First-principles data

* Co2AgCuAl6 (space group P3m1): hybrid DFT (HSE06) N(E) within ~0.2 eV of EF 0.252 states/eV per atom
* AlBiS (space group Cmc21), -1% biaxial strain in the (001) plane: DFT (PBEsol) N(E) within ~0.2 eV of EF 0.124 states/eV per atom, average of the two in-plane principal stresses (tension taken as positive) -0.924 GPa